DFT results

## tetragonal Zn₄La (I4/mmm), constrained to the LaAu₄ lattice
r2SCAN+D4+SOC results
density of states N(E) averaged over approximately E_F ± 0.2 eV: 0.324 states/eV per atom

## tetragonal Ni₂CuMo (I4̄m2)
r2SCAN+rVV10 results
density of states N(E) averaged over approximately E_F ± 0.2 eV: 0.936 states/eV per atom
mean carrier speed at the Fermi energy: 2.302 10⁵ m/s

## cubic ZnRh₂Ta (Fm3̄m)
DFT-HSE06 results
density of states N(E) averaged over approximately E_F ± 0.2 eV: 0.522 states/eV per atom
mean carrier speed at the Fermi energy: 4.066 10⁵ m/s

## IrCu2Al (P2/m)
DFT (LDA) results
density of states N(E) averaged over approximately E_F ± 0.2 eV: 0.359 states/eV per atom
mean carrier speed at the Fermi energy: 6.150 10⁵ m/s

## tetragonal Ga₄CuNi₂ (I4/mmm)
DFT (LDA) results
density of states N(E) averaged over approximately E_F ± 0.2 eV: 0.345 states/eV per atom

## monoclinic BaN₂ (C2/c)
MS1 results
density of states N(E) averaged over approximately E_F ± 0.2 eV: 0.476 states/eV per atom

## orthorhombic LiAuCa (Imm2), external pressure of 6 GPa
DFT-HSE06 results
density of states N(E) averaged over approximately E_F ± 0.2 eV: 0.377 states/eV per atom

## monoclinic AgSi (P2₁/m), constrained to the MgSi lattice
DFT-PBEsol results
density of states N(E) averaged over approximately E_F ± 0.2 eV: 0.253 states/eV per atom
mean carrier speed at the Fermi energy: 8.455 10⁵ m/s
intraband plasma frequency ω_p (isotropic average): 5.243 eV
ρ_0λ averaged over transport directions: 16.91 10⁻¹⁶ Ω m²

## Sc3SeS (P2/m), on the lattice of In3SeS
r2SCAN+SOC results
density of states N(E) averaged over approximately E_F ± 0.2 eV: 0.803 states/eV per atom

## trigonal WVSe₂Te₂ (P3m1)
r2SCAN+rVV10 results
density of states N(E) averaged over approximately E_F ± 0.2 eV: 0.119 states/eV per atom
spin polarisation near the Fermi level: 9.48 %
maximum site-projected spin moment: 1.124 μ_B

## tetragonal Ga₆PdLa (P4/mmm)
DFT-PBEsol results
remark: doubtful
density of states N(E) averaged over approximately E_F ± 0.2 eV: 0.297 states/eV per atom

## fluorite-type CoSi₂ (Fm3̄m)
WC results
density of states N(E) averaged over approximately E_F ± 0.2 eV: 0.343 states/eV per atom
mean carrier speed at the Fermi energy: 7.508 10⁵ m/s

## tetragonal ordered PdIn₀.₅Ga₀.₅ (P4/mmm)
DFT-r2SCAN results
density of states N(E) averaged over approximately E_F ± 0.2 eV: 0.343 states/eV per atom
mean carrier speed at the Fermi energy: 8.438 10⁵ m/s

## B2 AlCo (Pm3̄m)
DFT-PBEsol results
density of states N(E) averaged over approximately E_F ± 0.2 eV: 0.484 states/eV per atom
mean carrier speed at the Fermi energy: 3.105 10⁵ m/s

## trigonal Y₃GeTe₂ (P3̄m1)
r2SCAN+SOC results
density of states N(E) averaged over approximately E_F ± 0.2 eV: 0.332 states/eV per atom

## tetragonal TiSnGe₂Te₂ (P4mm)
rev-vdW-DF2 results
density of states N(E) averaged over approximately E_F ± 0.2 eV: 0.466 states/eV per atom